r²SCAN with HSE06 band edges gives Eu replacing In (Eu<sub>In</sub>) in CuMg<sub>2</sub>InS<sub>4</sub> (space group I-42m) a (0/-1) thermodynamic transition level above the valence band edge of 1.58 eV and a (0/-1) thermodynamic transition level below the conduction band edge of 0.82 eV.
HSE06 gives a Sr interstitial (Sr<sub>i</sub>) in PbFCl-type strontium fluoride chloride (remark: further charges may be stable) a (+2/+1) thermodynamic transition level above the valence band edge of 5.85 eV, a (+2/+1) thermodynamic transition level below the conduction band edge of 1.52 eV, a (+1/0) thermodynamic transition level above the valence band edge of 6.68 eV and a (+1/0) thermodynamic transition level below the conduction band edge of 0.69 eV.